r2SCAN+D3(BJ)-ATM predicts that hexagonal potassium lanthanum sulfide (KLaS2) in P6_3/mmc has an electron band mass of 0.73 m_e.
AK13 gives tetragonal Zr3PbO8 in I-42m an electron band mass of 1.37 m_e.